Simulation summary

compound & symmetry & case & theory & result \\
\hline
orthorhombic Ti$_2$AuB & Cmcm & - & r2SCAN & ΔH$_f$ -0.65 eV atom⁻¹ \\
triclinic Ba$_{16}$GaZr$_3$O$_{24}$ & P1 & - & r²SCAN0 & theoretical density 6.13 g/cm^3; decomposition energy (negative if stable) 82 meV atom⁻¹ \\
V3Ga2N2 & P-6m2 & (10-10) surface & r2SCAN & E$_{surf}$ 1.40 J m-2 \\
Hf3TaOs2N & Fd-3m & - & r2SCAN & bulk elastic modulus 243 GPa \\
Nb3C2HS & P-3m1 & - & r2SCAN & ΔH$_f$ -0.70 eV atom⁻¹ \\
Y7In3O2 & I4/mmm & - & r2SCAN & mean atomic volume 23.7 A^3/atom \\
InSe2 & C2/m & - & r²SCAN+rVV10 & mean atomic volume 26.1 A^3/atom \\
orthorhombic ZnInAsTe & Pmn2$_1$ & - & r2SCAN & r2SCAN electronic dielectric constant 9.55 \\
monoclinic zirconium(IV) molybdate & C2 & - & HSE06 & computed energy gap 2.82 eV \\
tetragonal NaSr$_2$Co$_8$Al$_8$ & P4/mmm & - & r2SCAN & total magnetic moment per atom 0.00 μB per atom \\
ThPaN2 & P4/mmm & (001) surface & r2SCAN & E$_{surf}$ 1.56 J m-2 \\
cubic Sr$_6$Zn$_3$Ga$_2$Ge$_2$Se$_{16}$ & I2$_1$3 & - & r²SCAN+rVV10 & Wulff-shape surface energy Σγ_hkl A$_{hkl}$/ΣA_hkl 0.62 J m-2; Wulff shape flatness 1; crystal elongation from the Wulff construction 1; sphericity Ψ of the equilibrium particle shape 0.96; formation energy of a 5-nanometer particle -1.218 eV atom⁻¹ \\
monoclinic Hg$_2$(HF)(OH)$_2$F$_2$ & P2$_1$ & - & r²SCAN+rVV10 & bulk elastic modulus 45 GPa \\
Li3Cu2Al5S10 & P21 & - & r2SCAN & ΔH$_f$ -1.27 eV atom⁻¹ \\
rhombohedral Sr$_6$WO$_6$F$_6$ & R$\bar{3}$ & - & HSE06 & computed minimum direct energy gap 5.11 eV; computed fundamental gap including spin–orbit effects 5.01 eV \\
IrSiAsP & P21/c & (010) surface & r2SCAN & E$_{surf}$ 1.44 J m-2 \\
monoclinic Re$_2$TcI$_9$ & P2$_1$/m & - & r²SCAN+rVV10 & computed energy gap 0.85 eV \\
tetragonal K$_2$PbTi$_2$O$_6$ & I4/mmm & - & r²SCAN+rVV10 & shear modulus μ 39 GPa; modulus of elasticity 103 GPa \\
tetragonal AgGaSiS$_4$ & I$\bar{4}$ & - & r2SCAN & bulk elastic modulus 43 GPa \\
Sc3Hf2B4N3 & P63mc & - & PBEsol & mean atomic volume 10.5 A^3/atom \\
TiCo2Ni & P4/mmm & (111) surface & r2SCAN & E$_{surf}$ 2.46 J m-2 \\
triclinic Ba$_7$Bi$_2$Te$_4$ & P1 & ($\bar{1}$11) surface plane & r²SCAN+rVV10 & E$_{surf}$ 0.53 J m-2 \\
CuSiO3 & Pmma & (001) surface & r²SCAN+U+rVV10 & IP 7.08 eV \\
rhombohedral CrVO$_3$ & R$\bar{3}$ & - & HSE06 & maximum on-site magnetic moment 2.43 Bohr magnetons; magnetization 0.00 T; energy advantage of parallel spin alignment over the best alternative arrangement -25 meV per magnetic atom \\